First-principles data

zirconium vanadium silicide (ZrVSi) (P4/nmm); r²SCAN; ρ_calc: 5.78 g/cc; decomposition energy (negative if stable): -68 meV/atom; cohesive energy E_c: 5.82 eV/atom; D(E_F): 0.42 per eV per atom
AgSb2Se3Cl (P21/m); r²SCAN+rVV10; ρ_calc: 5.70 g/cc; decomposition energy (negative if stable): 46 meV/atom; cohesive energy E_c: 2.97 eV/atom
La-Ac compound La3Ac2 (R-3m); r²SCAN+rVV10; ρ_calc: 7.33 g/cc; cohesive energy E_c: 4.05 eV/atom
strontium platinum copper arsenide (Sr2PtCuAs2) (P-6m2); r²SCAN; ρ_calc: 6.99 g/cc; decomposition energy (negative if stable): 5 meV/atom; cohesive energy E_c: 4.20 eV/atom; D(E_F): 0.30 per eV per atom
K2MgSnSe4 (I-42m); r²SCAN+rVV10; ρ_calc: 4.05 g/cc; decomposition energy (negative if stable): -28 meV/atom; cohesive energy E_c: 3.41 eV/atom
orthorhombic SiS2; r²SCAN+D3; ρ_calc: 2.10 g/cc; decomposition energy (negative if stable): 6 meV/atom; vs measured: density = 2.04 g/cm³ (orthorhombic)
chromium sulfide (CrS) (Fm-3m); r²SCAN; ρ_calc: 4.33 g/cc; decomposition energy (negative if stable): 2 meV/atom; cohesive energy E_c: 4.11 eV/atom; D(E_F): 0.38 per eV per atom; vs measured: CrS (phase not stated): density = 4.09 g/cm³, cohesive energy = 824 kJ/mol (heats of formation)
IBr (Cmcm); r²SCAN+rVV10; ρ_calc: 4.71 g/cc; decomposition energy (negative if stable): -30 meV/atom; cohesive energy E_c: 1.54 eV/atom; vs measured: IBr (orthorhombic, Cmc21): density = 4.416 g/cm³ (279 K)
nickel beryllium silicide (Ni4Be3Si) (Im-3m); r²SCAN; ρ_calc: 6.47 g/cc; decomposition energy (negative if stable): 10 meV/atom; cohesive energy E_c: 4.82 eV/atom; D(E_F): 0.56 per eV per atom
thallium neodymium sulfide (TlNdS2) (Fd-3m); r²SCAN; ρ_calc: 6.13 g/cc; decomposition energy (negative if stable): 27 meV/atom
Li-Ir-Al compound LiIrAl2 (Fm-3m); r²SCAN; ρ_calc: 7.78 g/cc; cohesive energy E_c: 4.75 eV/atom; D(E_F): 0.37 per eV per atom
AgO2 (P42/mnm); r²SCAN; ρ_calc: 6.69 g/cc; decomposition energy (negative if stable): 383 meV/atom; cohesive energy E_c: 2.58 eV/atom; D(E_F): 0.35 per eV per atom
KNa2TaO4 (P2/c); r²SCAN; ρ_calc: 4.84 g/cc; cohesive energy E_c: 5.24 eV/atom
barium copper telluride (BaCu2Te2) (I4/mmm); r²SCAN; ρ_calc: 6.67 g/cc; decomposition energy (negative if stable): 78 meV/atom; cohesive energy E_c: 3.69 eV/atom
Ba4Ti5P2O9 (P4/mmm); r²SCAN; ρ_calc: 5.49 g/cc; decomposition energy (negative if stable): 22 meV/atom; cohesive energy E_c: 6.05 eV/atom; D(E_F): 0.23 per eV per atom
Mg6Ti2SiC (P3m1); r²SCAN; ρ_calc: 2.53 g/cc; decomposition energy (negative if stable): 122 meV/atom; cohesive energy E_c: 3.43 eV/atom; D(E_F): 0.36 per eV per atom
LiMgF3 (Pna21); r²SCAN; ρ_calc: 3.01 g/cc; cohesive energy E_c: 4.72 eV/atom
BaCu2GeS4 (I-42m); r²SCAN; ρ_calc: 4.50 g/cc; decomposition energy (negative if stable): 63 meV/atom; cohesive energy E_c: 4.10 eV/atom; vs measured: BaCu2GeS4 (trigonal): density = 4.43 g/cm³ (from lattice parameters, X-ray)
Ta7B4C4 (Immm); r²SCAN+rVV10; ρ_calc: 14.03 g/cc; decomposition energy (negative if stable): -15 meV/atom; cohesive energy E_c: 8.42 eV/atom; D(E_F): 0.17 per eV per atom
h-BN (P63/mmc); rev-vdW-DF2; ρ_calc: 2.31 g/cc; decomposition energy (negative if stable): -1187 meV/atom; vs measured: density = 2.3 g/cm³ (hexagonal)
radium lead chloride (RaPb2Cl6) (Immm); r²SCAN+rVV10; ρ_calc: 5.21 g/cc; decomposition energy (negative if stable): 41 meV/atom; cohesive energy E_c: 3.68 eV/atom
CsAu2GaAl (P4/nmm); r²SCAN; ρ_calc: 6.87 g/cc; decomposition energy (negative if stable): 127 meV/atom; cohesive energy E_c: 3.07 eV/atom; D(E_F): 0.36 per eV per atom
VOBr (P4/mmm); r²SCAN+rVV10; ρ_calc: 4.67 g/cc; decomposition energy (negative if stable): 377 meV/atom; cohesive energy E_c: 4.73 eV/atom; D(E_F): 0.54 per eV per atom; vs measured: VOBr (Pmmn): density = 4.53 g/cm³ (X-ray density)
cubic Laves phase YbAl2; r²SCAN; ρ_calc: 6.29 g/cc; cohesive energy E_c: 3.56 eV/atom; D(E_F): 0.817 per eV per atom; vs measured: density = 6.168 g/cm³ (X-ray density)
rhenium phosphide (ReP) (Pnma); r²SCAN; ρ_calc: 13.17 g/cc; decomposition energy (negative if stable): 65 meV/atom; cohesive energy E_c: 5.79 eV/atom; D(E_F): 0.57 per eV per atom; vs measured: ReP (phase not stated): density = 12 g/cm³
CsPbF3 (Amm2); r²SCAN+rVV10; ρ_calc: 6.06 g/cc; decomposition energy (negative if stable): 16 meV/atom; cohesive energy E_c: 4.04 eV/atom; vs measured: CsPbF3 (Pm-3m): density = 6 g/cm³
lanthanum copper phosphide (LaCuP) (P63/mmc); r²SCAN+rVV10; ρ_calc: 6.52 g/cc; decomposition energy (negative if stable): 74 meV/atom; cohesive energy E_c: 5.11 eV/atom; D(E_F): 0.76 per eV per atom
NbSiP (P4/nmm); r²SCAN; ρ_calc: 5.54 g/cc; decomposition energy (negative if stable): 16 meV/atom; cohesive energy E_c: 5.55 eV/atom; D(E_F): 0.23 per eV per atom
Na2CaTeI2 (I4/mmm); r²SCAN+rVV10; ρ_calc: 4.01 g/cc; cohesive energy E_c: 3.24 eV/atom
barium nickel titanium oxide (Ba2NiTiO6) (R-3m); r²SCAN+rVV10; ρ_calc: 6.08 g/cc; decomposition energy (negative if stable): 0 meV/atom; cohesive energy E_c: 5.89 eV/atom
alpha-NaVO3 (C2/c); r²SCAN+rVV10; ρ_calc: 3.02 g/cc; decomposition energy (negative if stable): -38 meV/atom; cohesive energy E_c: 5.44 eV/atom; vs measured: density = 2.91 g/cm³ (α, monoclinic, single crystal, calculated from measured cell, X-ray density)
B2O3 (P63/mcm); r²SCAN+rVV10; ρ_calc: 1.75 g/cc; cohesive energy E_c: 6.74 eV/atom; vs measured: B2O3 (amorphous): density = 1.81 g/cm³ (quenched glass); B2O3 (phase not stated): cohesive energy = 748.81 kcal/mol (single crystal, 0 K)